{"formula": "W₂CrTeO₁₂", "sg": "P1", "case": "neutral W vacancy (VW) (5-fold site), 32 atoms/cell", "xc": "DFT (r2SCAN)", "net spin moment of the cell [μB]": 6, "largest spin moment on one atom [μB]": 1.581}
{"formula": "graţianite (MnBi₂S₄)", "case": "neutral S-on-Mn antisite (SMn) (site 1 of 2), 28 atoms/cell", "xc": "DFT (r2SCAN)", "remark": "not the ground state", "net spin moment of the cell [μB]": 13, "largest spin moment on one atom [μB]": 4.389}
{"formula": "SrBi₂O₆", "sg": "P3̄1m", "case": "substitutional Ru impurity at the Bi site (RuBi), substituted fraction x = 1/6", "xc": "AM05", "net spin moment of the cell [μB]": 3.001, "largest spin moment on one atom [μB]": 1.616}
{"formula": "caesium carbonate (Cs₂CO₃)", "sg": "P2₁/c", "case": "substitutional P impurity at the O site (PO) (site 1 of 3), substituted fraction x = 1/12", "xc": "DFT (LDA)", "net spin moment of the cell [μB]": 1, "largest spin moment on one atom [μB]": 0.180}
{"formula": "Na₂YAgI₆", "sg": "R3", "case": "neutral Na self-interstitial (Naᵢ), 30 atoms/cell", "xc": "vdW-DF2", "remark": "doubtful: the moment doesn't fit the electron count, so bands are partly filled on this k-mesh", "net spin moment of the cell [μB]": 0.621, "largest spin moment on one atom [μB]": 0.101}
{"formula": "NaTl₂MnCl₆", "sg": "I4/m", "case": "substitutional Sr impurity at the Na site (SrNa), substituted fraction x = 1/5", "xc": "GAM", "net spin moment of the cell [μB]": 21, "largest spin moment on one atom [μB]": 4.076}
{"formula": "hafnium trisulfide (HfS₃)", "sg": "P2₁/m", "case": "substitutional Rh impurity at the Hf site (RhHf), substituted fraction x = 1/8", "xc": "DFT (LDA)", "remark": "doubtful: the moment doesn't fit the electron count, so bands are partly filled on this k-mesh", "net spin moment of the cell [μB]": 0.731, "largest spin moment on one atom [μB]": 0.138}
{"formula": "Pb₃SnS₄", "sg": "Amm2", "case": "neutral S-on-Pb antisite (SPb) (site 1 of 2), 24 atoms/cell", "xc": "DFT (LDA)", "remark": "doubtful: the moment doesn't fit the electron count, so bands are partly filled on this k-mesh", "net spin moment of the cell [μB]": 1.889, "largest spin moment on one atom [μB]": 0.450}